Calculated properties

At the vdW-DF3-opt2 level, PbLiNaGeCl6 in R3 shows a ΔEf of -1.47 eV/atom.
At the PBEsol level, RuTi4 in R-3m shows a ΔEf of -0.33 eV/atom.
At the LDA level, V3N2 in R-3c (remark: doubtful: it includes the strain energy of another functional's geometry) shows a ΔEf of -1.38 eV/atom.
At the LDA level, ZnHg2Te3 in P3m1 (remark: doubtful: it includes the strain energy of another functional's geometry) shows a ΔEf of -0.19 eV/atom.
At the LDA level, wolframite-type magnesium molybdate in P2/c (remark: doubtful: it includes the strain energy of another functional's geometry) shows a ΔEf of -2.64 eV/atom. As measured, MgMoO4 (C2/m) has a formation enthalpy of -329.9 kcal/mol (298 K).
At the PBEsol level, TaPd5Al4 in P4/mmm shows a ΔEf of -0.77 eV/atom.
At the LDA level, Mo2Ti2CN in Imm2 (remark: doubtful: it includes the strain energy of another functional's geometry) shows a ΔEf of -0.77 eV/atom.
At the r²SCAN+SOC level, In3Ti in I4/mmm shows a ΔEf of -0.13 eV/atom.
According to HSE06, SnGaIr4U4 in P4/m (remark: doubtful: it includes the strain energy of another functional's geometry) has a ΔEf of -0.84 eV/atom.
At the r²SCAN level, Fe2NbZrP2 in Pmn21 shows a ΔEf of -0.87 eV/atom.
According to vdW-DF-C09, Ir3WO8 in Immm (remark: doubtful: it includes the strain energy of another functional's geometry) has a ΔEf of -1.34 eV/atom.
According to PBEsol, Al3In2PdY3 in P-62m has a ΔEf of -0.68 eV/atom.
According to HSE06, Zr2Nb3Fe in R-3m has a ΔEf of 0.14 eV/atom.
According to HSE06, B19 VPt in Pmma (remark: doubtful: it includes the strain energy of another functional's geometry) has a ΔEf of -0.61 eV/atom.
According to rVV10, ScSeCl in Pmmn has a ΔEf of -1.97 eV/atom.
According to rMS-RPBEl, Zr2Ge in I4/mcm (remark: doubtful: it includes the strain energy of another functional's geometry) has a ΔEf of -0.81 eV/atom.
According to PBEsol, Al3Pd2RhHf3 in P-62m has a ΔEf of -0.77 eV/atom.
According to r²SCAN, Pd18W2MgLi3 in I4mm has a ΔEf of -0.23 eV/atom.
At the LDA level, GaCu2Y2 in C2/c (remark: doubtful: it includes the strain energy of another functional's geometry) shows a ΔEf of -0.39 eV/atom.
According to PBEsol, In2SrBa2As3P in Cm has a ΔEf of -0.84 eV/atom.
At the TM level, SnInAu2Ba in I-4m2 (remark: doubtful: it includes the strain energy of another functional's geometry) shows a ΔEf of -0.54 eV/atom.
According to LDA, Mg8In3 in C2/m (remark: doubtful: it includes the strain energy of another functional's geometry) has a ΔEf of -0.10 eV/atom.
According to OFR2, In2Cu2SiGeSe8 in C2 (remark: doubtful: it includes the strain energy of another functional's geometry) has a ΔEf of -0.43 eV/atom.
At the rVV10 level, In7Te10 in R32 (remark: doubtful: it includes the strain energy of another functional's geometry) shows a ΔEf of -0.25 eV/atom.